1. SiO$_{2}$ glass, reaction Si-O + HCl → Si-Cl + H-O of one molecule with one Si-O bond, in the pre-reactive complex for attack at Si in 4-fold O coordination, at a typical 1.62 Å bond to a leaving O that links 2 Si at an angle of 140°: r2SCAN+rVV10 (remark: a learned potential made the glass) Si(attacked)–O(leaving) distance 1.63 Å, Si(attacked)–Cl(molecule) distance 4.14 Å, Cl(molecule)–H(transferred) distance 1.29 Å, d(O_leaving–H_transferred) 3.12 Å
2. organosilicate glass (SiCOH) with two methyl groups to three Si (modelled as Si27C18O45H54), reaction Si-O + HF → Si-F + H-O of one molecule with one Si-O bond, at one 1.63 Å bond picked for a low transition state, with the attacked Si bonded to 3 O and 1 C, and the leaving O to 2 Si at an angle of 134° to the bond, in the product: r2SCAN+rVV10 (remark: the glass is a bond-switching model) Si(attacked)–O(leaving) distance 3.28 Å, Si(attacked)–F(molecule) distance 1.60 Å, F(molecule)–H(transferred) distance 2.97 Å, d(O_leaving–H_transferred) 0.97 Å